DFT results

1. W6 adsorbed on CH₃-terminated α-cristobalite SiO₂(101) (4.9 Si-CH₃/nm²): r2SCAN+rVV10 (remark: this method missed its lab check; reactions weren't searched for, so a lower one may exist) energy of the configuration with broken surface bonds relative to the lowest-energy intact one -1.16 eV
2. Al3/H-Si(111), with one H on every top Si atom: r2SCAN+rVV10 (remark: this method missed its lab check; reactions weren't searched for, so a lower one may exist) energy of the configuration with broken surface bonds relative to the lowest-energy intact one -1.59 eV
3. 4-atom molybdenum cluster on the (111) surface of silver: r2SCAN+rVV10 (remark: this method missed its lab check; reactions weren't searched for, so a lower one may exist) energy of the configuration with broken surface bonds relative to the lowest-energy intact one -0.94 eV